With r²SCAN with independent particles and HSE06's gap, we obtain for Cd2Zn2TeSe3 in C2 a spread in the absorption edge across light polarizations of 0.07 eV, an independent-particle electronic dielectric constant of 6.50, a maximum theoretical power conversion efficiency (PCE) of a solar absorber layer 500 nm thick of 24.9 % and an abs. coeff. (589 nm) of 3.53 per μm.

Calculations on barium metaantimonate in P-31m, #162 (gap: HSE06, wavelength: 589, thickness: 500) with r²SCAN with independent particles and HSE06's gap yield a spread in the absorption edge across light polarizations of 0.06 eV, an abs. coeff. (589 nm) of 0.00 per μm, a maximum theoretical power conversion efficiency (PCE) of a solar absorber layer 500 nm thick of 0.0 %, an independent-particle electronic dielectric constant of 3.16 and an Abbe value of 46.3.

With r²SCAN+rVV10 with independent particles and HSE06's gap, we obtain for CuKS in Pnma, #62 (gap: HSE06, wavelength: 589, thickness: 500) a spread in the absorption edge across light polarizations of 0.77 eV, an abs. coeff. (589 nm) of 0.00 per μm, a maximum theoretical power conversion efficiency (PCE) of a solar absorber layer 500 nm thick of 4.8 %, an independent-particle electronic dielectric constant of 3.78 and an Abbe value of 8.3.

Calculations on crednerite (MnCuO<sub>2</sub>) with r²SCAN+U with independent particles and r²SCAN+U's gap yield a spread in the absorption edge across light polarizations of 0.16 eV, an independent-particle electronic dielectric constant of 6.84, an abs. coeff. (589 nm) of 12.54 per μm and a maximum theoretical power conversion efficiency (PCE) of a solar absorber layer 50 nm thick of 14.0 %.

Calculations on mullite-type Fe<sub>4</sub>Bi<sub>2</sub>O<sub>9</sub> (gap: own, wavelength: 413, thickness: 200) with r²SCAN+U with independent particles and r²SCAN+U's gap yield a spread in the absorption edge across light polarizations of 0.04 eV, an abs. coeff. (413 nm) of 4.68 per μm, a maximum theoretical power conversion efficiency (PCE) of a solar absorber layer 200 nm thick of 6.6 % and an independent-particle electronic dielectric constant of 5.33.

With r²SCAN with independent particles and HSE06's gap, we obtain for AgPS in Pnma, #62 a spread in the absorption edge across light polarizations of 0.76 eV, an independent-particle electronic dielectric constant of 8.56, a maximum theoretical power conversion efficiency (PCE) of a solar absorber layer 500 nm thick of 21.3 % and an abs. coeff. (589 nm) of 3.18 per μm.

With r²SCAN with independent particles and HSE06's gap, we obtain for YLa<sub>3</sub>O<sub>6</sub> in Ia-3, #206 (gap: HSE06, wavelength: 589, thickness: 500) a spread in the absorption edge across light polarizations of 0.00 eV, an abs. coeff. (589 nm) of 0.00 per μm, a maximum theoretical power conversion efficiency (PCE) of a solar absorber layer 500 nm thick of 0.0 %, an independent-particle electronic dielectric constant of 3.74 and an Abbe value of 37.8.

Calculations on Ga<sub>2</sub>TeS in P3m1, #156 with r²SCAN with independent particles and HSE06's gap yield a spread in the absorption edge across light polarizations of 0.00 eV, an independent-particle electronic dielectric constant of 7.13, a maximum theoretical power conversion efficiency (PCE) of a solar absorber layer 500 nm thick of 6.6 % and an abs. coeff. (589 nm) of 0.00 per μm.

Calculations on V<sub>4</sub>Ti<sub>2</sub>O<sub>9</sub> in P-3c1, #165 (gap: HSE06, wavelength: 540, thickness: 500) with r²SCAN+U with independent particles and HSE06's gap yield a spread in the absorption edge across light polarizations of 0.09 eV, a maximum theoretical power conversion efficiency (PCE) of a solar absorber layer 500 nm thick of 29.9 % and an independent-particle electronic dielectric constant of 8.00.

With r²SCAN with independent particles and HSE06's gap, we obtain for ZnCu<sub>2</sub>SiTe<sub>3</sub>S in Cm, #8 a spread in the absorption edge across light polarizations of 0.27 eV, an independent-particle electronic dielectric constant of 9.06, a maximum theoretical power conversion efficiency (PCE) of a solar absorber layer 30 nm thick of 8.1 % and an abs. coeff. (589 nm) of 7.56 per μm.

Calculations on Sc<sub>2</sub>Se<sub>3</sub>O<sub>10</sub> in P2<sub>1</sub>/c, #14 (gap: own, wavelength: 266, thickness: 500) with r²SCAN with independent particles and r²SCANh's gap yield a spread in the absorption edge across light polarizations of 0.11 eV, an abs. coeff. (266 nm) of 0.00 per μm, a maximum theoretical power conversion efficiency (PCE) of a solar absorber layer 500 nm thick of 0.0 %, an independent-particle electronic dielectric constant of 3.29 and an Abbe value of 36.2.

Calculations on BaCoTeO6 in P312 (gap: own, wavelength: 589, thickness: 500) with r²SCAN+U+rVV10 with independent particles and r²SCAN+U+rVV10's gap yield a spread in the absorption edge across light polarizations of 0.18 eV, an abs. coeff. (589 nm) of 1.87 per μm, a maximum theoretical power conversion efficiency (PCE) of a solar absorber layer 500 nm thick of 22.5 % and an independent-particle electronic dielectric constant of 5.01.

With r²SCAN with independent particles and HSE06's gap, we obtain for Cd<sub>2</sub>GeTe<sub>4</sub> in I-4, #82 a spread in the absorption edge across light polarizations of 0.20 eV, an independent-particle electronic dielectric constant of 9.71, a maximum theoretical power conversion efficiency (PCE) of a solar absorber layer 500 nm thick of 29.6 % and an abs. coeff. (589 nm) of 9.84 per μm.

With r²SCAN+U+rVV10 with independent particles and HSE06's gap, we obtain for Mn<sub>2</sub>PbCl<sub>6</sub> in P-31m, #162 (gap: HSE06, wavelength: 589, thickness: 500) a spread in the absorption edge across light polarizations of 0.07 eV, an abs. coeff. (589 nm) of 0.00 per μm, a maximum theoretical power conversion efficiency (PCE) of a solar absorber layer 500 nm thick of 0.0 %, an independent-particle electronic dielectric constant of 3.71 and an Abbe value of 24.9.

Calculations on Sb<sub>2</sub>SeS<sub>2</sub> in Pnma, #62 with r²SCAN with independent particles and HSE06's gap yield a spread in the absorption edge across light polarizations of 0.14 eV, an independent-particle electronic dielectric constant of 23.91, a maximum theoretical power conversion efficiency (PCE) of a solar absorber layer 500 nm thick of 6.2 % and an abs. coeff. (589 nm) of 41.00 per μm.

With r²SCAN+rVV10 with independent particles and HSE06's gap, we obtain for CdAl12O19 in P63/mmc (gap: HSE06, wavelength: 589, thickness: 500) a spread in the absorption edge across light polarizations of 0.45 eV, an abs. coeff. (589 nm) of 0.00 per μm, a maximum theoretical power conversion efficiency (PCE) of a solar absorber layer 500 nm thick of 0.0 %, an independent-particle electronic dielectric constant of 3.07 and an Abbe value of 54.1.

With r²SCAN+rVV10 with independent particles and HSE06's gap, we obtain for alpha-zinc pyrovanadate in C2/c, #15 (gap: HSE06, wavelength: 589, thickness: 500) a spread in the absorption edge across light polarizations of 0.10 eV, an abs. coeff. (589 nm) of 0.00 per μm, a maximum theoretical power conversion efficiency (PCE) of a solar absorber layer 500 nm thick of 0.0 %, an independent-particle electronic dielectric constant of 4.29 and an Abbe value of 20.0.

With r²SCAN+rVV10 with independent particles and HSE06's gap, we obtain for HgMg<sub>3</sub>Se<sub>4</sub> in P-43m, #215 (gap: HSE06, wavelength: 589, thickness: 500) a spread in the absorption edge across light polarizations of 0.00 eV, an abs. coeff. (589 nm) of 0.00 per μm, a maximum theoretical power conversion efficiency (PCE) of a solar absorber layer 500 nm thick of 15.1 % and an independent-particle electronic dielectric constant of 5.29.

With r²SCAN+U with independent particles and r²SCAN+U's gap, we obtain for FeCuPr<sub>2</sub>O<sub>6</sub> in P2<sub>1</sub>/c, #14 a spread in the absorption edge across light polarizations of 0.02 eV, an independent-particle electronic dielectric constant of 10.65, an abs. coeff. (589 nm) of 19.34 per μm and a maximum theoretical power conversion efficiency (PCE) of a solar absorber layer 30 nm thick of 11.1 %.

With r²SCAN with independent particles and G0W0's gap, we obtain for AlCdSbS in Pca2<sub>1</sub>, #29 (gap: G0W0, wavelength: 589, thickness: 30) a spread in the absorption edge across light polarizations of 0.60 eV, an abs. coeff. (589 nm) of 0.38 per μm, a maximum theoretical power conversion efficiency (PCE) of a solar absorber layer 30 nm thick of 4.56 % and an independent-particle electronic dielectric constant of 7.32.

Calculations on GaZn<sub>2</sub>O<sub>2</sub>N in Cmc2<sub>1</sub>, #36 with r²SCAN with independent particles and HSE06's gap yield a spread in the absorption edge across light polarizations of 0.27 eV, an independent-particle electronic dielectric constant of 4.18 and a maximum theoretical power conversion efficiency (PCE) of a solar absorber layer 500 nm thick of 12.0 %.

Calculations on V<sub>2</sub>Mg<sub>2</sub>CuO<sub>8</sub> in P2<sub>1</sub>/c, #14 with r²SCAN+U with independent particles and r²SCAN+U's gap yield a spread in the absorption edge across light polarizations of 0.35 eV, an independent-particle electronic dielectric constant of 4.84, an abs. coeff. (589 nm) of 0.00 per μm and a maximum theoretical power conversion efficiency (PCE) of a solar absorber layer 50 nm thick of 3.3 %.

With r²SCAN+U with independent particles and r²SCAN+U's gap, we obtain for SrCaMnO4 in I4mm a spread in the absorption edge across light polarizations of 0.63 eV, an independent-particle electronic dielectric constant of 5.66, an abs. coeff. (589 nm) of 5.00 per μm and a maximum theoretical power conversion efficiency (PCE) of a solar absorber layer 50 nm thick of 11.0 %.

With r²SCAN with independent particles and HSE06's gap, we obtain for Ti<sub>2</sub>Sc<sub>2</sub>O<sub>7</sub> in C2/m, #12 (gap: HSE06, wavelength: 589, thickness: 500) a spread in the absorption edge across light polarizations of 0.01 eV, an abs. coeff. (589 nm) of 0.00 per μm, a maximum theoretical power conversion efficiency (PCE) of a solar absorber layer 500 nm thick of 0.0 %, an independent-particle electronic dielectric constant of 3.95 and an Abbe value of 31.8.